DFT results

KAg2VO4 [I-42m], (100) surface, 8.7 Å film | DFT-r2SCAN | electron affinity χ 4.0 eV
AgPS [Pnma], (100) surface, 5.9 Å film | MS-B86bl | electron affinity χ 4.3 eV
SrMnF6 [R-3m], (11-20) surface, 3.6 Å film | DFT-PBEsol | electron affinity χ 5.4 eV
Mg<sub>2</sub>Nb<sub>2</sub>O<sub>7</sub>(0 1 0) surface [C2/m], thickness t = 4.4 Å | optPBE-vdW | electron affinity χ 3.0 eV
LaBrI<sub>2</sub> [Cmcm], freestanding sheet, 2 layers thick | HSE06+D3 | electron affinity χ 3.4 eV
NaGeP(11-20) surface [P6<sub>3</sub>mc], thickness t = 5.4 Å | HISS | electron affinity χ 2.8 eV
VGaO<sub>3</sub>(0 1 0) surface [Cmcm], thickness t = 6.0 Å | DFT-HSE06 (remark: not the ground state) | electron affinity χ 3.1 eV
Ga<sub>4</sub>NP<sub>2</sub>Sb(11-20) surface [P3m1], thickness t = 7.6 Å | BLYP | electron affinity χ 3.8 eV
RbAlSbH(11-20) surface [R3m], thickness t = 8.7 Å | r²SCAN+SOC | electron affinity χ 2.4 eV
HgSe(1 0 0) surface [Pmn2<sub>1</sub>], thickness t = 9.8 Å | DFT-HSE06 | electron affinity χ 4.8 eV
La2YScO6 [P21/c], (010) surface, 11.8 Å film | DFT-r2SCAN | electron affinity χ 1.8 eV
PtSbAs [P213], (001) surface, 12.4 Å film | rMS-RPBEl | electron affinity χ 4.7 eV